DFT results

DFT (PBEsol) run on monoclinic O2Zr (space group P21/c), germanium hopping between interstitial positions, path: the lowest for long-range travel within one plane, charge 0 (remark: a rival form or path lies close; not checked against measurements) finished: lowest principal component of the activation elastic dipole tensor, transition state minus the orientation average of the ground state (positive if the crystal expands) = -0.9 eV, ΔP_2 (ΔP_1 ≤ ΔP_2 ≤ ΔP_3), principal values of the saddle-point elastic dipole minus the orientation-averaged ground-state dipole, positive = expansive = 4.7 eV, max. principal value of the migration dipole tensor, transition state minus orientational average of the ground state (> 0 for expansion) = 27.2 eV
r2SCAN meta-GGA run on alpha-quartz GeO2 (space group P3121), As migration by the interstitial mechanism, path: the lowest for long-range travel, charge -1 (remark: a rival form or path lies close; not checked against measurements) finished: lowest principal component of the activation elastic dipole tensor, transition state minus the orientation average of the ground state (positive if the crystal expands) = -3.6 eV, ΔP_2 (ΔP_1 ≤ ΔP_2 ≤ ΔP_3), principal values of the saddle-point elastic dipole minus the orientation-averaged ground-state dipole, positive = expansive = -1.0 eV, max. principal value of the migration dipole tensor, transition state minus orientational average of the ground state (> 0 for expansion) = 10.1 eV
HSE06 hybrid DFT run on cubic GaP, antimony hopping between interstitial positions, path: the lowest for long-range travel, charge +1 (remark: a rival form or path lies close; not checked against measurements) finished: lowest principal component of the activation elastic dipole tensor, transition state minus the orientation average of the ground state (positive if the crystal expands) = -9.6 eV, ΔP_2 (ΔP_1 ≤ ΔP_2 ≤ ΔP_3), principal values of the saddle-point elastic dipole minus the orientation-averaged ground-state dipole, positive = expansive = -2.8 eV, max. principal value of the migration dipole tensor, transition state minus orientational average of the ground state (> 0 for expansion) = 6.2 eV
r2SCAN meta-GGA run on theta-Al2O3, chlorine–vacancy pair moving on the oxygen sublattice, path: the lowest for long-range travel along one line, charge +1 (remark: a rival form or path lies close; a doubtful electronic state; not checked against measurements) finished: lowest principal component of the activation elastic dipole tensor, transition state minus the orientation average of the ground state (positive if the crystal expands) = -9.3 eV, ΔP_2 (ΔP_1 ≤ ΔP_2 ≤ ΔP_3), principal values of the saddle-point elastic dipole minus the orientation-averaged ground-state dipole, positive = expansive = 7.9 eV, max. principal value of the migration dipole tensor, transition state minus orientational average of the ground state (> 0 for expansion) = 13.3 eV
RPBE run on fcc Ni, indium–vacancy pair moving on the nickel sublattice, path: the lowest for long-range travel (remark: this method missed its lab check) finished: lowest principal component of the activation elastic dipole tensor, transition state minus the orientation average of the ground state (positive if the crystal expands) = -1.9 eV, ΔP_2 (ΔP_1 ≤ ΔP_2 ≤ ΔP_3), principal values of the saddle-point elastic dipole minus the orientation-averaged ground-state dipole, positive = expansive = 0.9 eV, max. principal value of the migration dipole tensor, transition state minus orientational average of the ground state (> 0 for expansion) = 7.8 eV